Calculated properties

According to PET-OMat-S (machine-learned potential), ScTi4Mg5 [P4/mmm] has a volume of 20.0 Å³ per atom.